{"compound": "AlYZn4", "space_group": "P6/mmm", "method": "HISS", "calculated band gap [eV]": 0.00}
{"compound": "La3SnC", "space_group": "#44", "system": "on the lattice of La3SnO", "method": "HSE06", "calculated band gap [eV]": 0.00}
{"compound": "MoTa3", "space_group": "#71", "system": "at 8 GPa", "method": "HSE06", "calculated band gap [eV]": 0.00}
{"compound": "GeSi4", "space_group": "I-4m2", "system": "at 1.5 GPa", "method": "DD-PBE0", "calculated band gap [eV]": 0.89, "measured": "Si0.8Ge0.2 (alloy, amorphous): optical gap 1.62 eV (film, hydrogenated (a-Si1-xGex:H), glow discharge)"}
{"compound": "Zn3Se2Te", "space_group": "#21", "method": "PBE0-1/3+SOC", "calculated band gap [eV]": 2.17}
{"compound": "HfSeS", "space_group": "#10", "method": "HSE06+D3(BJ)", "calculated band gap [eV]": 1.28}
{"compound": "RuCu2Ag", "space_group": "#216", "method": "HSEsol", "calculated band gap [eV]": 0.00}
{"compound": "Nb8Tl", "space_group": "#69", "method": "HSE06", "calculated band gap [eV]": 0.00}
{"compound": "MoCu", "space_group": "P21/m", "system": "on the lattice of MoAg", "method": "HSE06", "calculated band gap [eV]": 0.00}
{"compound": "AlLaSn", "space_group": "#139", "method": "HISS", "calculated band gap [eV]": 0.00}
{"compound": "CsRbLi2Hg2Se4", "space_group": "#35", "method": "GW (G0W0@PBEsol)", "calculated band gap [eV]": 3.17}
{"compound": "Cs2AgAuTe2", "space_group": "P-6m2", "method": "MS2", "calculated band gap [eV]": 0.00}
{"compound": "RbLiGa2S4", "space_group": "#82", "system": "+2% biaxial strain in the (100) plane", "method": "DD-RSH-CAM", "calculated band gap [eV]": 4.23}
{"compound": "SrCaPd2Si2", "space_group": "#99", "method": "vdW-DF-C09", "calculated band gap [eV]": 0.00}
{"compound": "PbSnSeTe", "space_group": "#11", "method": "r2SCAN+rVV10+SOC", "remark": "doubtful: the gap is so narrow that the bands may be crossed or inverted", "calculated band gap [eV]": 0.02}
{"compound": "B2 PdIn", "system": "-0.8% uniaxial strain along [110]", "method": "PBEsol", "calculated band gap [eV]": 0.00, "measured": "unstrained PdIn (B2, Pm-3m): band gap 0 eV (a metal, no gap)"}
{"compound": "C4Te6", "space_group": "#14", "method": "GW (G0W0@HSE06)", "calculated band gap [eV]": 1.21}
{"compound": "Ta3WO6", "space_group": "R3", "method": "HSE06", "calculated band gap [eV]": 0.00}
{"compound": "PbGeS2Se2", "space_group": "#12", "method": "HSE06", "calculated band gap [eV]": 0.00}
{"compound": "MgY3O", "space_group": "Pm-3m", "method": "PBEsol+SOC", "calculated band gap [eV]": 0.00}
{"compound": "Li2UO4", "space_group": "#139", "method": "HISS+SOC", "calculated band gap [eV]": 4.28}
{"compound": "BeAgVO4", "space_group": "#82", "method": "MN15-L", "calculated band gap [eV]": 2.65}
{"compound": "AlInP2", "space_group": "Cm", "method": "LDA", "calculated band gap [eV]": 1.49, "measured": "Al0.5In0.5P (alloy, F-43m): smallest direct gap 2.61 eV (film, 6e+17 carriers per cm³, p-type cladding layer in laser structure, photoreflectance)"}
{"compound": "GeSb2Se2Te2", "space_group": "#166", "system": "+1% biaxial strain in the (10-10) plane", "method": "LDA", "calculated band gap [eV]": 0.00}